Calculated properties

Q: What does PBEsol give for the (0001) surface of Cu3In2 in P-3m1 (10.8 Å film)?
A: The specific surface energy is 1.04 J/m^2.

Q: What does HSE06 give for a monoclinic V5Mo2(100) slab in C2/m (4.5 Å film) (remark: doubtful: it includes the strain energy of another functional's geometry)?
A: The specific surface energy is 3.03 J/m^2.

Task: estimate the vdW-DF-cx result for a trigonal Pt2AuAg3(0001) slab in P-3m1 (21.2 Å film) (remark: doubtful: it includes the strain energy of another functional's geometry).
Answer: specific surface energy 1.47 J/m^2

Task: estimate the PBEsol result for a hexagonal YNb2B6(10-10) slab in P6/mmm (9.4 Å film).
Answer: specific surface energy 3.97 J/m^2

Q: What does r2SCAN give for the (010) surface of monoclinic barium metavanadate (BaV2O6) in C2/m (7.5 Å film)?
A: The specific surface energy is 0.28 J/m^2.

Q: What does PBEsol give for a cubic Ra2YMoO6(110) slab in Fm-3m (8.9 Å film)?
A: The specific surface energy is 1.24 J/m^2.

Task: estimate the HISS result for a cubic FrK2As(110) slab in Fm-3m (8.8 Å film) (remark: doubtful: it includes the strain energy of another functional's geometry).
Answer: specific surface energy 0.28 J/m^2

Task: estimate the r2SCAN result for a monoclinic PtPd2Ag6(100) slab in C2/m (12.7 Å film).
Answer: specific surface energy 1.31 J/m^2

Q: What does r2SCAN+SOC give for the (100) surface of orthorhombic ruthenium monoboride (RuB) in Immm (4.3 Å film) (remark: doubtful: it includes the strain energy of another functional's geometry)?
A: The specific surface energy is 2.73 J/m^2.

Q: What does PET-OMAD-S (machine-learned potential) give for a monoclinic InGaSe3(010) slab in Cc (17.9 Å film)?
A: The specific surface energy is 0.33 J/m^2.

Q: What does MS1 give for a tetragonal Pd3Ni(100) slab in I4/mmm (5.7 Å film) (remark: doubtful: it includes the strain energy of another functional's geometry)?
A: The specific surface energy is 1.70 J/m^2.

Task: estimate the SevenNet-0 (machine-learned potential) result for the (100) surface of Pt4Si in P4/nmm (7.9 Å film).
Answer: specific surface energy 1.52 J/m^2

Task: estimate the EAM (force field) result for a monoclinic TiTa2W4(001) slab in C2/m (21.3 Å film).
Answer: specific surface energy 3.07 J/m^2

Q: What does PET-OMAD-S (machine-learned potential) give for an orthorhombic Y3Sn7(100) slab in Cmmm (4.4 Å film)?
A: The specific surface energy is 0.84 J/m^2.

Q: What does HSE06 give for an orthorhombic Mg2ZnSi(010) slab in Amm2 (11.7 Å film) (remark: doubtful: it includes the strain energy of another functional's geometry)?
A: The specific surface energy is 0.93 J/m^2.

Q: What does MACE-MPA-0 (machine-learned potential) give for a tetragonal Mn2Fe5Al(100) slab in I4/mmm (9.7 Å film)?
A: The specific surface energy is 2.36 J/m^2.

Q: What does r2SCAN+SOC give for the (110) surface of HfZr2Zn3 in P4/mmm (7.0 Å film) (remark: doubtful: it includes the strain energy of another functional's geometry)?
A: The specific surface energy is 1.86 J/m^2.

Q: What does r2SCAN+rVV10 give for a rhombohedral Ga2NAs(11-20) slab in R3m (5.4 Å film) (remark: doubtful: it includes the strain energy of another functional's geometry)?
A: The specific surface energy is 0.68 J/m^2.

Task: estimate the r2SCAN result for a monoclinic Sr3Pd2Ge4(110) slab in C2/m (7.8 Å film).
Answer: specific surface energy 0.92 J/m^2

Q: What does PBEsol give for the (11-20) surface of CoNiCu2 in R3m (3.7 Å film)?
A: The specific surface energy is 2.35 J/m^2.

Task: estimate the MS-B86bl result for the (11-20) surface of Sr2CuSi in R3m (8.3 Å film) (remark: doubtful: it includes the strain energy of another functional's geometry).
Answer: specific surface energy 0.63 J/m^2

Task: estimate the HSE06 result for the (0001) surface of rhombohedral metallic rhodium (Rh) in R-3m (4.4 Å film) (remark: doubtful: it includes the strain energy of another functional's geometry).
Answer: specific surface energy 2.09 J/m^2

Task: estimate the PBEsol result for the (11-20) surface of Ni2Ga2Al in P-3m1 (4.0 Å film).
Answer: specific surface energy 1.63 J/m^2

Q: What does HSE06 give for the (100) surface of Ag2GeS3 in Imm2 (5.7 Å film)?
A: The specific surface energy is 0.24 J/m^2.

Task: estimate the PET-OMat-S (machine-learned potential) result for a tetragonal Ga3NP2(100) slab in I-4m2 (5.5 Å film).
Answer: specific surface energy 0.83 J/m^2

Q: What does SevenNet-0 (machine-learned potential) give for a cubic CrFeSi(110) slab in F-43m (16.8 Å film)?
A: The specific surface energy is 1.81 J/m^2.

Q: What does WC give for a delafossite silver indium oxide(10-10) slab (5.7 Å film) (remark: doubtful: it includes the strain energy of another functional's geometry)?
A: The specific surface energy is 1.28 J/m^2.

Task: estimate the HSE06 result for a monoclinic Pt2AuZn6(010) slab in C2/m (3.8 Å film) (remark: doubtful: it includes the strain energy of another functional's geometry).
Answer: specific surface energy 1.09 J/m^2

Task: estimate the PBEsol result for the (100) surface of CrPtNi3 in C2/m (6.3 Å film).
Answer: specific surface energy 2.38 J/m^2

Task: estimate the r2SCAN+rVV10 result for a trigonal Hf2NiCu3Al2(11-20) slab in P3m1 (6.2 Å film) (remark: doubtful: it includes the strain energy of another functional's geometry).
Answer: specific surface energy 2.31 J/m^2

Q: What does PBEsol give for the (001) surface of monoclinic magnesium metavanadate (MgV2O6) in C2/c (10.8 Å film)?
A: The specific surface energy is 0.81 J/m^2.

Q: What does BEEF-vdW give for a tetragonal Au3AgCu2(101) slab in P4/mmm (10.9 Å film) (remark: doubtful: it includes the strain energy of another functional's geometry)?
A: The specific surface energy is 0.96 J/m^2.